DFT results

Crystal, Symmetry, Case, Theory, Result
NiPtRu2, "Cmmm, No. 65", biaxially strained by +2.4% in the (100) plane, DFT-r2SCAN, a-axis length 5.144 angstrom; unit cell dimension b 7.835 angstrom; cell parameter along the c axis 2.719 angstrom; calculated density 13.82 g/cm3; ⟨d_NN⟩ 2.572 angstrom; smallest first-neighbour distance of platinum 2.572 angstrom
AlCaIn, "I4/mmm, No. 139", -, DFT-r2SCAN, basal-plane ρ_e-ph at 300 K 23.01 micro-ohm cm; c-axis ρ_e-ph at 300 K 31.18 micro-ohm cm; EPC constant λ 0.562; mean free path l_e of conduction electrons at 300 K 7.894 nm
Br2Cl4MoRb2, "I4/mmm, No. 139", in the unit cell of Cs2MoCl4Br2, DFT-PBEsol, net magnetization 0.22 μB per atom
S2Se4Sn2Te, "C2, No. 5", -, DFT (LDA), highest Gamma-point phonon wavenumber of the calculated cell 285.1 cm-1